| compound | system | functional | remark | result |
|---|---|---|---|---|
| clean β-Mo2N-type tetragonal W2N(001) | reaction Ru(EtCp)2 → C14H17Ru* + H* (by C-H scission, on the surface's metal atoms; Ru(EtCp)2 = bis(ethylcyclopentadienyl)ruthenium) at a full inhibitor layer of (dimethylamino)trimethylsilane (bound by SiMe3(NMe2) → SiC5H14N* + ½ H2; 2.0 per nm²), less one molecule per cell,, in-plane cell area 1.46 nm², pressure of the gas 10 Pa | transition-state theory on rev-vdW-DF2//r²SCAN+rVV10 | not checked against measurements; an unconfirmed saddle; assumes that the H is carried off; its electronic state is in doubt; the slab has a lower form; with estimated vibrations | log10 of the net turnover frequency in s⁻¹ at 150 °C, neglecting competing reactions 3.2; log10 of the net turnover frequency in s⁻¹ at 250 °C, neglecting competing reactions 2.1; log10 of the net turnover frequency in s⁻¹ at 350 °C, neglecting competing reactions 1.4 |
| hydroxylated wurtzite ZnO(0001), with 5.6 bridging OH per nm² | reaction O-H* + HfCp(NMe2)3 → O-Hf(C5H5)(NMe2)2* + HNMe2 (HfCp(NMe2)3 = (cyclopentadienyl)tris(dimethylamido)hafnium), 1.08 nm² cell | rev-vdW-DF2//r²SCAN+rVV10 | r2SCAN+rVV10 missed its lab check on barriers; a lower path may exist; a lower, reacted state exists; includes a rearrangement of the surface; other bonds change too; the adsorbed molecule has a nearly broken bond; the polar slab has an unscreened field | activation barrier from the adsorbed state 0.10 eV |
| (0001) face of beta-Si3N4 with a mixed termination of 6.0 Cl and 6.0 NH per square nanometre | reaction Ru(dmbd)(CO)3 → Ru(dmbd)(CO)2* + CO (Ru(dmbd)(CO)3 = tricarbonyl(2,3-dimethylbutadiene)ruthenium), in-plane cell area 1.50 nm², pressure of the gas 10 Pa | transition-state theory on rev-vdW-DF2//r²SCAN+rVV10 | this method missed its lab check on sticking probabilities | log10 of the net turnover frequency in s⁻¹ at 150 °C, neglecting competing reactions -15.9; log10 of the net turnover frequency in s⁻¹ at 250 °C, neglecting competing reactions -13.0; log10 of the net turnover frequency in s⁻¹ at 350 °C, neglecting competing reactions -10.9; log10 of the net turnover frequency in s⁻¹ at 450 °C, neglecting competing reactions -9.4 |
| bare Ru(0001) | tris(acetylacetonato)rhodium adsorbed on a full inhibitor layer of aniline (bound by aniline → C6H6N* + ½ H2; 1.9 per nm²), less one molecule per cell,, 1.57 nm² cell, gas at 10 Pa | transition-state theory on r²SCAN+rVV10 | not checked against measurements; with estimated vibrations | common logarithm of the fraction of sites occupied by the intact molecule at equilibrium at 250 °C, disregarding reactions 0.0 |